Computed values

- polar orthorhombic (Pca21) HfO2 with La on 6.25% of the cation sites and compensating vacancies on 1.56% of the O sites, clamped to the polar phase's (111) plane at +3% biaxial strain, in its own lowest orientation, one quasi-random Hf30La2O63 cell: r2SCAN+rVV10 effective coordination number of La 6.6, mean bond length of lanthanum atoms 2.413 Å, effective coordination number of Hf 6.4, mean bond length of hafnium atoms 2.135 Å, effective coordination number of O 3.2, mean bond length of oxygen atoms 2.143 Å